Calculated properties

Task: estimate the PET-OMat-S (machine-learned potential) result for AlAs₃GaIn [P3m1, No. 156].
Answer: formation enthalpy -0.32 eV atom⁻¹

Q: What does revTPSS give for NiPdPt₂Si₄ [Pm, No. 6] (remark: doubtful: it includes the strain energy of another functional's geometry)?
A: The formation enthalpy is -0.64 eV atom⁻¹.

Task: estimate the LDA result for SrCoCO2 [P4/mmm] (remark: doubtful: it includes the strain energy of another functional's geometry).
Answer: formation enthalpy -1.03 eV atom⁻¹

Task: estimate the PBEsol result for Na₂OSe [P31m, No. 157] (remark: doubtful: it includes the strain energy of another functional's geometry).
Answer: formation enthalpy -0.95 eV atom⁻¹